DFT results

## reaction CoCl* → Co* + Cl* on Si-terminated CoSi2(111) precovered with 2.7 Co per nm², 1.12 nm² of surface per periodic cell
rev-vdW-DF2 results
remark: this method puts whole depositions too far uphill; the program warned about an electronic state
reaction energy at infinite separation of the adsorbed species: 0.07 eV

## TiN(100) (clean surface), reaction Si(nPr)(OMe)3 → C6H15O3Si* + H* (by C-H scission, with the H going to the surface's N; Si(nPr)(OMe)3 = trimethoxy(propyl)silane), cell footprint 1.16 nm²
r²SCAN+rVV10 results
remark: this method missed its lab check on barriers; crowded by its periodic images
barrier height measured from the adsorbed state: 1.45 eV
apparent barrier (transition state vs. separated reactants): -0.86 eV